DFT results

Formula  Symmetry  System  experiment  Method  Result
CsBr₂F  P4/mmm, No. 123  -  -  r2SCAN+rVV10  volume 32.1 Å³ per atom
NaHSe  P2₁/m, No. 11  -  -  DD-RSH-CAM with spin-orbit coupling  calculated excess of the least direct gap over the band gap by DD-RSH-CAM 0.00 eV
AlSiSe  R3̄m, No. 166  -  -  r2SCAN+rVV10  density 3.17 g/cm³; cohesive energy 4.32 eV/atom
Ir₇Mg₄As₆  Im3̄m, No. 229  -  -  PBEsol, quasi-harmonic to first order  mean linear thermal expansion from 300 to 1000 K by PBEsol 11.0 10⁻⁶/K; mean linear thermal expansion at 300 K by PBEsol 10.4 10⁻⁶/K; mean Grüneisen parameter at 300 K by PBEsol 2.13; thermal pressure coefficient at 300 K by PBEsol 5.35 MPa/K
GaZn₂AgSe₄  I4̄2m, No. 121  -  -  HSE  calculated band gap 1.84 eV
SnS  P2₁3, No. 198  -  SnS (orthorhombic, Pnma): smallest direct gap = 1.3 eV (approximate)  r²SCAN  calculated least direct gap 2.00 eV
AuBa₂H₂  I4/mmm, No. 139  -  -  r²SCAN  calculated band gap 0.00 eV
Mg3Ga4Se9  P-3m1  -  -  r2SCAN+rVV10  density 4.69 g/cm³; energy above competing phases 7 meV/atom; cohesive energy 3.60 eV/atom
CNOF5  P1  -  -  rev-vdW-DF2  calculated least direct gap 3.40 eV
ordered Cs₀.₅Rb₀.₅SnBi  P6̄m2, No. 187  -  -  r2SCAN+rVV10  formation energy -0.36 eV per atom
TaGaSr₂N₄  I4̄, No. 82  -  -  GGA-PBE  magnetic moment 0.00 μB per atom
PbTlAu₄Sb₂  Pm, No. 6  -  -  r²SCAN  formation energy -0.07 eV per atom
T2-Al₂MgC₂  -  gap: HSE06, wavelength: 589, thickness: 500  -  r²SCAN  calculated Kane energy of the transition across the least direct gap 3.24 eV
Rb₂AsCl₅  I4mm, No. 107  -  -  r2SCAN+rVV10  density 2.94 g/cm³; energy above competing phases 23 meV/atom; cohesive energy 3.03 eV/atom
U₅TmTl₃O₁₈  P1̄, No. 2  -  -  r²SCAN  bulk modulus 114 GPa
RhCaH₂  P4/mmm, No. 123  -  -  r²SCAN  volume 11.4 Å³ per atom